compound & case & functional & remark & result \\
\hline
reconstruction of clean monoclinic HfO2(001) in which 2 Br were then put in place of O at 0.9 per nm² & recoil ejection of Br from the surface, Br atom 0.69 Å below the topmost atom, with 3 Br-Hf bonds to the surface, recoil along the outward surface normal, 1.06 nm² cell, 0 K & PBEsol on r2SCAN geometries & not checked against measurements & energy to remove a neutral Br atom to infinity without relaxation 5.53 eV \\
silicon (100) (clean p(2×2) asymmetric-dimer starting surface, HBr uptake 6.8 nm⁻²) & recoil ejection of SiHBr2 from the surface, entire SiHBr2 fragment knocked perpendicularly away from the surface, initially held by 1 Si–Si bond with its Si atom 1.29 Å lower than the highest atom, lateral cell area 1.18 nm², 0 K & r2SCAN+rVV10 on r2SCAN geometries & the same calculation in r2SCAN missed its lab check on differences between elements' cohesive energies & E_removal (neutral SiHBr2 to infinite separation, unrelaxed) 3.07 eV \\